Calculated properties

Compound, Space group, Case, Theory, Remark, Result
hexagonal elemental ruthenium (Ru), P63/mmc, "Al-Cl complex (substitutional Al and off-center substitutional Cl on two Ru sites), 96-site cell, d_pair = 3.57 Å, site-to-site distance 3.79 Å, 2 host neighbors in common, CN(Cl–Ru) = 3", r²SCAN, -, nearest Cl–Ru separation 2.28 Å; Cl off-site displacement 0.55 Å
aluminium nitride (AlN), -, "O_N-Zr_Al, charge +1, spin 1/2, about Cs symmetry, nucleus: Al with 4 N at 1.86 to 1.93 Å, 2.95 Å from the atom with the most spin, mean of 2 alike", r2SCAN on HSE06 geometries, -, quadrupole coupling constant C_Q(²⁷Al) -5.12 MHz; Voronoi spin population of the atom 0.012 electrons
amorphous Ga-Zn oxide (Ga:Zn = 2:1), -, "O atom (of a hydroxyl; neighbours Zn at 1.98 Å (which has 4 O), Ga at 2.03 Å (5 O); H at 0.968 Å; 0.97 Å from the defect) at interstitial H (charge +1; as a hydroxyl; nearest metals Zn at 2.3 Å, Ga at 2.4 Å, Zn at 2.8 Å, Ga at 3.0 Å and Ga at 3.1 Å)", r2SCAN with a full core hole, such values missed their lab check; a learned potential made the glass, shift in the O K-edge absorption threshold with respect to the same atom without the defect 1.02 eV; shift in the center of gravity of the O K-edge absorption relative to the same atom without the defect 0.37 eV
Co(CH2CHCH2)(CO)3 + O2 reaction Co(CH2CHCH2)(CO)3(g) + 3 O2(g) → Co(s) + 3 CO2(g) + 3 CO(g) + 5/2 H2(g), -, -, r2SCAN+rVV10//rev-vdW-DF2, "this method missed its lab check, putting depositions too far uphill", electronic energy of reaction -9.14 eV; Gibbs free energy change at 200 °C for gaseous reactants and products each at 1 bar -12.33 eV; Gibbs free energy change at 300 °C for gaseous reactants and products each at 1 bar -12.89 eV; Gibbs free energy change at 400 °C for gaseous reactants and products each at 1 bar -13.44 eV
substitutional tin on an nickel site in a-Ni50Ta50, -, "mean across local environments, one per site", RPBE on r2SCAN geometries, not checked against measurements; a learned potential made the glass; only 2 sites gave a value, site-substitution energy against elemental bulk Sn and Ni 1.12 eV
free-standing (011) slab of polar orthorhombic (Pca21) HfO2 with 8 cation layers, -, "polar axis ∥ c, 1 (3 O → 2 N)/37 Å² per face", one-shot HSE06 on r2SCAN+rVV10 orbitals and geometries, not checked against measurements; the k-mesh can miss a band edge, bulk-referenced electron affinity (positive polarization face) 0.98 eV; electron affinity from the bulk CBM at the negative polar surface 1.67 eV
Hf0.5Zr0.5O2/SiO2/Si(001), -, "O vacancy (charge 0; 0.9 Å into the amorphous Hf0.5Zr0.5O2 from the SiO2/Hf0.5Zr0.5O2 interface nearest the channel's lower face; nearest its centre are Si at 1.4 Å, Zr at 2.2 Å and Zr at 2.2 Å) in a stack", PBEsol on HSE06 geometries, atoms' shifts narrowly missed their lab check; one small model of the interface, initial-state contribution to the defect-induced O 1s binding-energy shift of an atom 3.7 Å from the defect's center 0.00 eV; initial-state contribution to the defect-induced Si 2p binding-energy shift of an atom 3.8 Å from the defect's center 0.02 eV; initial-state contribution to the defect-induced Hf 4f binding-energy shift of an atom 3.8 Å from the defect's center -0.04 eV
amorphous InGaZnO4 (cooled at 3 K/ps), -, "Zn atom (bonded to 4 O; 3.89 Å from the defect) at an O vacancy holding one H (charge -1; as H on metal; the missing O was bonded to 2 In and 2 Zn; nearest metals In at 1.7 Å, Zn at 1.9 Å, In at 2.1 Å, Zn at 2.4 Å and Ga at 3.4 Å)", LAK on r2SCAN geometries, "such values missed their lab check; a learned potential made the glass; it may ionize in a larger cell; metals trap two of the electrons, and in HSE06 such forms are almost never as stable as charge +1", ⁶⁷Zn NQCC (C_Q) 12.8 MHz
amorphous In-Ga oxide (In:Ga = 2:1), -, "In atom (bonded to 5 O at 2.03 to 2.18 Å), defect-free, quenched sample 4", r2SCAN with semicore states, "such values missed their lab check, which had only other elements; a learned potential made the glass", ¹¹⁵In quadrupolar coupling constant C_Q -235 MHz
F-43m GaAs containing 6.9×10²⁰ cm⁻³ of Pb_Ga defects (3.12% of Ga sites), -, "regularly spaced neutral dopants, constrained to the pristine r2SCAN cell, no SO coupling", LAK on r2SCAN geometries, not checked against measurements; its carriers are neither clearly free nor bound, "theoretical centroid of the majority-spin Pb s-derived in-gap level, measured from the valence band maximum 1.25 eV; theoretical onset of the majority-spin Pb s-derived gap state above the VBM 0.91 eV; theoretical upper band edge of the in-gap Pb s level (majority spin) above the VB edge 1.36 eV; occupancy of the majority-spin in-gap Pb s level 96 %; Pb weight of the majority-spin Pb s gap level 27 %"
transition state for O diffusion into Ni/Si-terminated NiSi(010), -, "axes b < a < c, the most weakly bound atom of an adsorbed layer of 10.4 O atoms/nm² (6 per cell), with the others left on the surface, between its most stable site on the surface and that up to 2.15 Å deep", rev-vdW-DF2, "a whole plane shifted sideways, so it may depend on the slab's size", largest shift in a host atom's position caused by all oxygen atoms in the cell 1.19 Å; host-lattice strain energy per cell due to all O atoms 3.57 eV
AlN (space group P6_3mc) doped with 6.7×10²⁰ cm⁻³ of O replacing 1.39% of the N atoms, -, "regularly spaced neutral dopants, constrained to the pristine r2SCAN cell, no SO coupling", r²SCAN, not checked against measurements, "E_V(doped) − E_V(undoped) with the host cores aligned -0.028 eV; Bloch character retained by the valence band edge 98 %; O-projected weight of the valence-band edge 0.2 %; ΔE_CBM (doped minus undoped, host cores aligned) -0.171 eV; retained spectral weight at the conduction band minimum (CBM) 90 %; atom-projected weight of O at the conduction band edge E_C 3.7 %"
α-cristobalite SiO2(101) with 4.9 single silanols per nm², -, "band of the Si-O stretch of OH bonded to Si (mixed with the bend of OH bonded to Si; motion of the slab's own bonds; 5 modes per cell) at the reacting site before the step O-H* + Hf(NEtMe)4 → O-Hf(NEtMe)3* + HNEtMe, 1.6 nm² cell", r2SCAN+rVV10, -, average bond length for the stretching mode 1.630 Å; bond-parallel Cartesian force constant k_∥ between the two bonded atoms 26.4 eV/Å²; contrib. of named motion to band 51 %
reaction HfCl* + H* → Hf* + HCl* on Hf/N-terminated HfN(100), -, -, optB88-vdW//rev-vdW-DF2, "the same calculation in rev-vdW-DF2 missed its lab check; freeing the products takes more than this barrier; a lower minimum lies just before the saddle; only an estimate, as no saddle converged; a reactant or product has no intact minimum", activation energy relative to the separately adsorbed reactants 3.37 eV
YF3(010) facet, -, "ligand transfer F* + TiCl4 → Cl* + TiFCl3, which hands Cl to a top Y atom (originally bonded to 8 F), periodic surface cell, 1.66 nm² in area", RPBE//r2SCAN+rVV10, not checked against measurements, "initial-state adsorption energy E_ads (negative values indicate binding) 0.50 eV; ΔE_rxn (separated reactants → separated products) 0.06 eV; reaction energy to the adsorbed products, referenced to the separated reactants, excluding desorption 0.42 eV; energy of the desorbed gaseous product relative to its adsorbed state -0.36 eV"
tetragonal tungsten silicide (WSi2), I4/mmm, Si_W-V_W pair, RPBE, the same calculation in r2SCAN missed its lab check on diffusion in compounds; may not be converged with the cell's size, effective E_f of the defect in stoichiometric material at 300 °C 4.98 eV
ScF3 (100) facet at its site of sixfold coordination, -, "reaction Sc* + 3 F* + 3 Ga(NMe2)3(g) → Sc vacancy + Sc(NMe2)3(g) + 3 GaF(NMe2)2(g) at a top Sc atom (originally bonded to 6 F), periodic surface cell, 1.62 nm² in area", HSE06-D3(BJ)//r2SCAN+rVV10, r2SCAN+rVV10 missed its lab check on which materials etch; includes a rearrangement of the surface; the vacancy's form may be peculiar to r2SCAN+rVV10, ΔE_rxn per atom removed (overall reaction) 6.95 eV
cubic trimolybdenum silicide (Mo3Si), Pm-3n, "point defect Sb_Si, Δμ_i ≤ 0 and vacancy E_f ≥ 0 as the only bounds on the rich limits, no limits from other compounds", RPBE on r2SCAN geometries, not checked against measurements, "solution energy of Sb under Mo-rich conditions, relative to bulk Sb 0.73 eV; solution energy of Sb under Si-rich conditions, relative to bulk Sb 1.96 eV"
amorphous InZnO_x (In/Zn = 1/5), -, "Zn atom (bonded to 4 O; 2.39 Å from the defect) at interstitial H (charge +1; as a hydroxyl; nearest metals Zn at 2.4 Å, Zn at 2.4 Å, Zn at 2.5 Å, Zn at 2.8 Å and Zn at 2.8 Å)", LAK on r2SCAN geometries, such values missed their lab check; a learned potential made the glass, ⁶⁷Zn NQCC (C_Q) 26.9 MHz
GaAs, F-43m, "ordered alloy with Mn on 1 of 8 Ga sites, neutral Ga7MnAs8 cell of symmetry F-43m, in tension along [111], other stresses relaxed", HSE06 on r2SCAN geometries, "not checked against measurements; a rough estimate, from a coarse k-mesh; earlier instabilities weren't tested", ideal tensile strength estimated at the r2SCAN peak strain 12.3 GPa
theta-aluminum(III) oxide, -, "V_O-V_O, charge +1, spin 1/2, on the O site with 3 Al at a mean 1.83 Å and the O site with 3 Al at a mean 1.79 Å, about C1 symmetry, nucleus: Al with 5 O at 1.84 to 1.98 Å, 3.32 Å from the atom with the most spin", DD-PBE0 on HSE06 geometries, this charge is never the stable one; the isotropic part lacks core polarization, ²⁷Al Fermi contact coupling A_iso 74.3 MHz; axial part b of the aluminum-27 hyperfine interaction (A∥ = A_iso + 2b) 7.54 MHz
CH4 on the hydrogen-terminated diamond (111) surface (one H per top-layer C atom), -, "molecular adsorbate, areal density 1.14 nm⁻²", r2SCAN+rVV10, not checked against measurements, adsorption energy E_ads (negative = exothermic) -0.12 eV
pristine Ge(100) in the p(2×2) asymmetric-dimer structure, -, "band of the C-H stretch of CH3 bonded to N (the higher in wavenumber of 2 such; one mode per cell) at the reacting site after the step Hf(NEtMe)4 → Hf(NEtMe)3* + NEtMe*, computational cell 1.3 nm² in area", r2SCAN+rVV10, the product may have lower forms, wave number (harmonic) 2955 1/cm; Morse-corrected vibrational frequency 2818 1/cm; harmonic frequency of the deuterated isotopologue (D replacing H) 2182 1/cm
B3-type AlN with cation-site occupancies of 4.17% Zn and 4.17% Sn, -, "fully relaxed, single Al44Zn2Sn2N48 SQS", r²SCAN, not checked against measurements, energy relative to the wurtzite phase 51.1 meV per formula unit
"Si(100)-(2×1), with one Cl on each dimer atom", -, "etch step F(g) → F (on its neighbour Si), with the surface's Si-Si (the named bond) parted (the first reaction of F• near the Si-Si dimer bond of (*Si)2(*SiCl)SiCl), 1.18 nm² cell", r2SCAN+rVV10, -, ZPE(product) − ZPE(separated reactants) 0.06 eV
dissociation of adsorbed CH3OH into adsorbed CH2OH and H on O-precovered Rh(111) (11.9 O atoms per nm²), -, slab area 1.01 × 10⁻¹⁴ cm² per cell, harmonic transition-state theory on optB88-vdW//rev-vdW-DF2, "the same calculation in rev-vdW-DF2 missed its lab check on clean surfaces' barriers; the barrier may be too high, as the path starts above the reactants' lowest state", log10 k_fwd (s⁻¹) at 200 °C 1.8; log10 k_fwd (s⁻¹) at 300 °C 3.8; log10 k_fwd (s⁻¹) at 400 °C 5.2
amorphous indium gallium zinc oxide with an atomic ratio of In:Ga:Zn = 1:3:2, -, "12 In atoms, no defects, quench #8", LAK on r2SCAN geometries, "such values missed their lab check, which had only other elements; a learned potential made the glass", "overall mean magnitude of the ¹¹⁵In NMR quadrupolar coupling C_Q 204 MHz; mean abs(C_Q) of ¹¹⁵In (4 sites, In–O CN = 5) 219 MHz; mean abs(C_Q) of ¹¹⁵In (8 sites, In–O CN = 6) 196 MHz"
3C-carborundum, F-43m, "point defect Be_Si, 3C polytype, charge 0, spin 1, about C2v symmetry, nucleus: Si with 4 C at 1.87 to 1.90 Å, 1.87 Å from the atom with the most spin, mean of 2 alike", HSE06, the isotropic part lacks core polarization, isotropic hyperfine interaction with the ²⁹Si nucleus 11.3 MHz; axial spin-dipolar term b of the ²⁹Si A-tensor (A∥ = a_iso + 2b) -0.76 MHz
"Ga/V co-substituted Pca2₁ ZrO2 (Ga on 9.38% of cation sites, V on 9.38% of cation sites)", -, "no applied stress, random alloy modelled by one Zr26Ga3V3O64 SQS, single-domain, axis convention: 1 the longest axis, 3 parallel to P on the fluorite-referenced branch", r2SCAN+rVV10, not checked against measurements; the polar phase is strongly distorted, "piezo coefficient d33 0.3 pm/V; piezo coefficient d31 -9.1 pm/V; piezo coefficient d32 -2.9 pm/V; piezo coefficient d15 -10.1 pm/V; piezo coefficient d24 12.3 pm/V; effective piezoelectric coefficient d33,f of a clamped film along c -2.87 pm/V"
"O3 on F-terminated TiN(111), with a full F layer occupying the next N layer's sites", -, "molecular adsorbate, areal density 1.08 nm⁻²", r2SCAN+rVV10, "an idealized termination; at best metastable, as a reacted form is lower in r2SCAN+rVV10; a bond of the surface opens", shortest O_ads–Ti_surf bond distance 2.03 Å; largest O-O bond length change upon adsorption 0.165 Å
F on O's site in amorphous Ga-Zn oxide (Ga:Zn = 1:2), -, "at an O site originally bonded to Ga at 1.86 Å, Ga at 1.88 Å, Zn at 1.96 Å, Fermi level at the conduction band minimum, against ½F2 and ½O2", r²SCAN, a learned potential made the glass; not checked against measurements; one site in one model, E^f (q = +1) -0.45 eV; E^f (q = -1) 0.93 eV
parallel bilayer of MoSi2N4 in AbBcBbA AbBcBbA stacking, -, "biaxially strained by -4%, stacking written from the bottom layer up, anion sites capitalized", HSE06-D3(BJ) on r2SCAN+rVV10 geometries, "not checked against measurements; sensitive to the layer spacing, which this method didn't relax", energy vs. the AbBcBbA BcCaCcB stacking 72.93 meV per unit cell